DFT results

compound & symmetry & case & functional & result \\
\hline
Sc2In2GaN5 & R-3m & - & PBEsol & elastic constant C$_{33}$ 379.9 GPa; elastic constant C$_{44}$ 86.34 GPa; VRH Poisson's ratio 0.286; longitudinal wave velocity of the polycrystalline aggregate 7.048 km/s; shear sound speed (polycrystalline) 3.859 km/s; Debye temperature from elastic wave velocities 570.1 K \\
CrB3 & R-3m & - & PBEsol & elastic constant C$_{33}$ 277.7 GPa; elastic constant C$_{44}$ 238.2 GPa; VRH Poisson's ratio 0.228; longitudinal wave velocity of the polycrystalline aggregate 10.55 km/s; shear sound speed (polycrystalline) 6.266 km/s; Debye temperature from elastic wave velocities 1043 K \\
ordered WS$_{0.5}$Se$_{1.5}$ & No. 156 & - & r2SCAN+D3(BJ) & elastic constant C$_{33}$ 54.82 GPa; elastic constant C$_{44}$ 17.64 GPa; VRH Poisson's ratio 0.207 \\
lithium hexafluorozirconate (Li$_2$ZrF$_6$) & No. 162 & - & PBEsol & elastic constant C$_{33}$ 115.6 GPa; elastic constant C$_{44}$ 46.07 GPa; VRH Poisson's ratio 0.245; longitudinal wave velocity of the polycrystalline aggregate 5.458 km/s; shear sound speed (polycrystalline) 3.171 km/s; Debye temperature from elastic wave velocities 470.1 K \\
RhTi$_4$Al$_5$ & No. 123 & - & HISS & elastic constant C$_{33}$ 195.2 GPa; elastic constant C$_{44}$ 132.6 GPa; VRH Poisson's ratio 0.223; longitudinal wave velocity of the polycrystalline aggregate 7.512 km/s; shear sound speed (polycrystalline) 4.485 km/s; Debye temperature from elastic wave velocities 593.3 K \\
Rb$_2$TiClBr$_5$ & No. 107 & - & PBEsol & elastic constant C$_{33}$ 19.04 GPa; elastic constant C$_{44}$ 8.90 GPa; median energy of optical transitions 5.218 eV; VRH Poisson's ratio 0.282; longitudinal wave velocity of the polycrystalline aggregate 2.369 km/s; shear sound speed (polycrystalline) 1.305 km/s \\
MgZrBi & No. 129 & - & PBEsol & elastic constant C$_{33}$ 141.2 GPa; elastic constant C$_{44}$ 25.03 GPa; VRH Poisson's ratio 0.284; longitudinal wave velocity of the polycrystalline aggregate 3.866 km/s; shear sound speed (polycrystalline) 2.122 km/s; Debye temperature from elastic wave velocities 244.7 K \\
CaGeSeO$_6$ & No. 149 & - & PBEsol & elastic constant C$_{33}$ 144.0 GPa; elastic constant C$_{44}$ 49.89 GPa; VRH Poisson's ratio 0.276; longitudinal wave velocity of the polycrystalline aggregate 6.742 km/s; shear sound speed (polycrystalline) 3.750 km/s; Debye temperature from elastic wave velocities 548.1 K \\
ZnGa2GeN4 & I-42m & - & PBEsol & elastic constant C$_{33}$ 264.9 GPa; elastic constant C$_{44}$ 148.6 GPa; VRH Poisson's ratio 0.267; longitudinal wave velocity of the polycrystalline aggregate 7.271 km/s; shear sound speed (polycrystalline) 4.102 km/s; Debye temperature from elastic wave velocities 604.9 K \\
V3Ag2 & I4/mmm & - & r2SCAN & elastic constant C$_{33}$ 154.9 GPa; elastic constant C$_{44}$ 56.11 GPa; VRH Poisson's ratio 0.349; longitudinal wave velocity of the polycrystalline aggregate 5.024 km/s; shear sound speed (polycrystalline) 2.421 km/s; Debye temperature from elastic wave velocities 329.5 K \\
SrPbZn2O2S2 & P3m1 & - & rev-vdW-DF2 & elastic constant C$_{33}$ 97.04 GPa; elastic constant C$_{44}$ 30.62 GPa; VRH Poisson's ratio 0.313 \\
Pd3InSn2 & P6/mmm & on the lattice of Ni3InSn2 & PBEsol & elastic constant C$_{33}$ 432.8 GPa; elastic constant C$_{44}$ 68.36 GPa; VRH Poisson's ratio 0.366; longitudinal wave velocity of the polycrystalline aggregate 5.911 km/s; shear sound speed (polycrystalline) 2.717 km/s; Debye temperature from elastic wave velocities 356.0 K \\
ordered Ba$_{0.75}$Ca$_{0.25}$S & No. 123 & fixed Ba$_3$CaSe$_4$ cell & r2SCAN & elastic constant C$_{33}$ 55.72 GPa; elastic constant C$_{44}$ 21.47 GPa; VRH Poisson's ratio 0.189; longitudinal wave velocity of the polycrystalline aggregate 4.036 km/s; shear sound speed (polycrystalline) 2.500 km/s; Debye temperature from elastic wave velocities 252.4 K \\
HfMo$_3$N$_2$ & No. 99 & - & PBEsol & elastic constant C$_{33}$ 519.0 GPa; elastic constant C$_{44}$ 120.2 GPa; VRH Poisson's ratio 0.286; longitudinal wave velocity of the polycrystalline aggregate 6.648 km/s; shear sound speed (polycrystalline) 3.641 km/s; Debye temperature from elastic wave velocities 523.9 K \\
SrRuAs & No. 129 & - & rVV10 & elastic constant C$_{33}$ 27.51 GPa; elastic constant C$_{44}$ 19.30 GPa; VRH Poisson's ratio 0.190; longitudinal wave velocity of the polycrystalline aggregate 3.451 km/s; shear sound speed (polycrystalline) 2.134 km/s; Debye temperature from elastic wave velocities 238.2 K \\
Ca$_2$IrO$_4$ & No. 139 & - & LDA & elastic constant C$_{33}$ 346.7 GPa; elastic constant C$_{44}$ 61.23 GPa; VRH Poisson's ratio 0.342; longitudinal wave velocity of the polycrystalline aggregate 6.420 km/s; shear sound speed (polycrystalline) 3.148 km/s; Debye temperature from elastic wave velocities 456.7 K \\
MgZrZn & P4/nmm & on the lattice of MgZrAg & r2SCAN & elastic constant C$_{33}$ 80.93 GPa; elastic constant C$_{44}$ 59.13 GPa; VRH Poisson's ratio 0.244; longitudinal wave velocity of the polycrystalline aggregate 4.514 km/s; shear sound speed (polycrystalline) 2.627 km/s; Debye temperature from elastic wave velocities 317.6 K \\
Nb$_2$CoAl$_3$ & No. 166 & - & r2SCAN & elastic constant C$_{33}$ 311.9 GPa; elastic constant C$_{44}$ 115.6 GPa; VRH Poisson's ratio 0.235; longitudinal wave velocity of the polycrystalline aggregate 7.245 km/s; shear sound speed (polycrystalline) 4.266 km/s; Debye temperature from elastic wave velocities 574.3 K \\
CH$_4$N$_2$Te & No. 129 & - & r2SCAN+D3(BJ) & elastic constant C$_{33}$ 55.84 GPa; elastic constant C$_{44}$ 8.05 GPa; VRH Poisson's ratio 0.299 \\
Ti2SiGeO8 & I-4m2 & on the lattice of Hf2SiGeO8 & PBEsol & elastic constant C$_{33}$ 362.2 GPa; elastic constant C$_{44}$ 38.92 GPa; VRH Poisson's ratio 0.305; longitudinal wave velocity of the polycrystalline aggregate 7.074 km/s; shear sound speed (polycrystalline) 3.747 km/s; Debye temperature from elastic wave velocities 558.9 K \\
CsGeBiBr$_6$ & No. 149 & - & HSE06 & elastic constant C$_{33}$ 10.46 GPa; elastic constant C$_{44}$ 4.16 GPa; VRH Poisson's ratio 0.348; longitudinal wave velocity of the polycrystalline aggregate 1.998 km/s; shear sound speed (polycrystalline) 0.964 km/s; Debye temperature from elastic wave velocities 92.21 K \\
CsYS$_2$ & No. 194 & - & r2SCAN & elastic constant C$_{33}$ 88.93 GPa; elastic constant C$_{44}$ 24.26 GPa; VRH Poisson's ratio 0.250; longitudinal wave velocity of the polycrystalline aggregate 4.450 km/s; shear sound speed (polycrystalline) 2.569 km/s; Debye temperature from elastic wave velocities 276.0 K \\